Simulation summary

DFT-PBE run on VCo2NiSi2 (Pmn21), (100) surface, 3.6 Å film finished: mean distance to the nearest neighbour = 2.214 Å, distance between the film's outermost nuclei = 2.700 Å, shortest distance between two atoms = 2.104 Å
DFT-PBEsol run on SrPtGe₃ (I4mm, #107), (100) facet, 4.5 Å film finished: mean distance to the nearest neighbour = 2.647 Å, distance between the film's outermost nuclei = 3.036 Å, shortest distance between two atoms = 2.481 Å
DFT-r2SCAN run on CsYHgSe₃ (Cmcm, #63), (110) facet, 4.1 Å film finished: mean distance to the nearest neighbour = 2.755 Å, distance between the film's outermost nuclei = 3.230 Å, shortest distance between two atoms = 2.468 Å
DFT-PBEsol run on Cd₃ZnS₂Se₂ (R3m, #160), (112̄0) facet, 4.1 Å film finished: mean distance to the nearest neighbour = 2.421 Å, distance between the film's outermost nuclei = 2.794 Å, shortest distance between two atoms = 2.240 Å
DFT-r2SCAN run on B2 BeNi, (110) facet, 3.7 Å film finished: mean distance to the nearest neighbour = 2.205 Å, distance between the film's outermost nuclei = 1.878 Å, shortest distance between two atoms = 2.205 Å
DFT-r2SCAN run on Ni2GeSi (P21/m), (001) surface, 11.3 Å film finished: mean distance to the nearest neighbour = 2.288 Å, distance between the film's outermost nuclei = 10.36 Å, shortest distance between two atoms = 2.244 Å
DFT-PBEsol run on rock-salt HfN (Fm-3m), (001) surface, 4.5 Å film finished: mean distance to the nearest neighbour = 2.212 Å, distance between the film's outermost nuclei = 2.321 Å, shortest distance between two atoms = 2.212 Å
PBE+D3(BJ) run on Ga₆TeSe₃S₂ (Cm, #8), two-dimensional crystal, 3 layers finished: mean distance to the nearest neighbour = 2.439 Å, height between the outermost atoms = 20.86 Å, mean spacing of the layers = 7.956 Å
DFT-r2SCAN run on cubic double perovskite Ba₂YNbO₆, (110) facet, 12.0 Å film finished: mean distance to the nearest neighbour = 2.156 Å, distance between the film's outermost nuclei = 11.35 Å, shortest distance between two atoms = 1.831 Å
DFT-PBE run on ordered Ge₀.₅Si₀.₅O₂ (P2₁, #4), (100) facet, 4.4 Å film finished: mean distance to the nearest neighbour = 1.656 Å, distance between the film's outermost nuclei = 2.352 Å, shortest distance between two atoms = 1.609 Å
DFT-PBE run on InAlPSb (P3m1), (11-20) surface, 6.5 Å film finished: mean distance to the nearest neighbour = 2.483 Å, distance between the film's outermost nuclei = 4.946 Å, shortest distance between two atoms = 2.319 Å
DFT-PBE run on TiCuAl (P3m1, #156), (112̄0) facet, 6.9 Å film finished: mean distance to the nearest neighbour = 2.591 Å, distance between the film's outermost nuclei = 5.528 Å, shortest distance between two atoms = 2.484 Å
DFT-PBEsol run on KBiS₂ (P4/mmm, #123), (110) facet, 11.8 Å film finished: mean distance to the nearest neighbour = 2.735 Å, distance between the film's outermost nuclei = 10.06 Å, shortest distance between two atoms = 2.576 Å
DFT-PBE run on TaW (Cmmm), (010) surface, 4.6 Å film finished: mean distance to the nearest neighbour = 2.679 Å, distance between the film's outermost nuclei = 2.314 Å, shortest distance between two atoms = 2.565 Å
DFT-PBE run on TaNbCN (Imm2, #44), (100) facet, 4.5 Å film finished: mean distance to the nearest neighbour = 2.106 Å, distance between the film's outermost nuclei = 2.810 Å, shortest distance between two atoms = 2.037 Å
DFT-PBE run on Zr₂BC (R3̄m, #166), (101̄0) facet, 4.8 Å film finished: mean distance to the nearest neighbour = 2.162 Å, distance between the film's outermost nuclei = 4.158 Å, shortest distance between two atoms = 1.770 Å
DFT-PBEsol run on Cd2Zn3S3Te2 (R3m), (11-20) surface, 4.1 Å film finished: mean distance to the nearest neighbour = 2.353 Å, distance between the film's outermost nuclei = 3.191 Å, shortest distance between two atoms = 2.239 Å
DFT-PBEsol run on CoNi (R3̄m, #166), (112̄0) facet, 7.3 Å film finished: mean distance to the nearest neighbour = 2.360 Å, distance between the film's outermost nuclei = 5.964 Å, shortest distance between two atoms = 2.342 Å
DFT-PBEsol run on wurtzite ZnTe (P6₃mc, #186), (101̄0) facet, 7.4 Å film finished: mean distance to the nearest neighbour = 2.562 Å, distance between the film's outermost nuclei = 5.425 Å, shortest distance between two atoms = 2.521 Å
PBE+D3(BJ) run on PbI₂ (P6₃mc, #186), two-dimensional crystal, 4 layers finished: mean distance to the nearest neighbour = 3.241 Å, height between the outermost atoms = 24.78 Å, mean spacing of the layers = 6.993 Å
DFT (LDA) run on SnGe₂SeTe₂ (P3m1, #156), (112̄0) facet, 8.3 Å film finished: mean distance to the nearest neighbour = 2.686 Å, distance between the film's outermost nuclei = 6.465 Å, shortest distance between two atoms = 2.568 Å
DFT-PBEsol run on ScGaAlN3 (Imm2), (010) surface, 4.3 Å film finished: mean distance to the nearest neighbour = 2.067 Å, distance between the film's outermost nuclei = 2.308 Å, shortest distance between two atoms = 2.026 Å
DFT-PBEsol run on MgO, (001) facet, 8.4 Å film finished: mean distance to the nearest neighbour = 2.101 Å, distance between the film's outermost nuclei = 6.381 Å, shortest distance between two atoms = 2.092 Å
DFT-PBE run on NbSiC₂ (P3m1, #156), (112̄0) facet, 6.4 Å film finished: mean distance to the nearest neighbour = 1.902 Å, distance between the film's outermost nuclei = 5.058 Å, shortest distance between two atoms = 1.774 Å
DFT-PBEsol run on ordered MgS₀.₅Se₀.₅ (R3̄m, #166), (112̄0) facet, 3.8 Å film finished: mean distance to the nearest neighbour = 2.429 Å, distance between the film's outermost nuclei = 2.435 Å, shortest distance between two atoms = 2.378 Å
PBE+D3(BJ) run on ordered AlSe₀.₅S₀.₅ (P3̄m1, #164), two-dimensional crystal, 1 layer finished: mean distance to the nearest neighbour = 2.385 Å, height between the outermost atoms = 4.819 Å, lattice constant a = 3.640 Å
DFT-PBEsol run on AgCuAl₂ (Pmmm, #47), (110) facet, 4.1 Å film finished: mean distance to the nearest neighbour = 2.592 Å, distance between the film's outermost nuclei = 2.186 Å, shortest distance between two atoms = 2.520 Å
DFT-r2SCAN run on HfTiGeSi3 (C2), (100) surface, 6.5 Å film finished: mean distance to the nearest neighbour = 2.539 Å, distance between the film's outermost nuclei = 4.714 Å, shortest distance between two atoms = 2.454 Å
DFT-PBEsol run on NiAl₃ (R3̄m, #166), (112̄0) facet, 5.6 Å film finished: mean distance to the nearest neighbour = 2.469 Å, distance between the film's outermost nuclei = 4.320 Å, shortest distance between two atoms = 2.318 Å
PBE+D3(BJ) run on PdTiMoS₆ (Cm, #8), two-dimensional crystal, 1 layer finished: mean distance to the nearest neighbour = 2.385 Å, height between the outermost atoms = 3.658 Å, lattice constant a = 3.126 Å, lattice constant b = 17.88 Å
DFT-PBE run on Lu₂Si₃N₄O₃ (P4̄2₁m, #113), (100) facet, 3.8 Å film finished: mean distance to the nearest neighbour = 1.775 Å, distance between the film's outermost nuclei = 2.273 Å, shortest distance between two atoms = 1.642 Å
DFT-PBEsol run on Sc₂AlN₃ (Cmc2₁, #36), (100) facet, 10.6 Å film finished: mean distance to the nearest neighbour = 1.965 Å, distance between the film's outermost nuclei = 8.725 Å, shortest distance between two atoms = 1.900 Å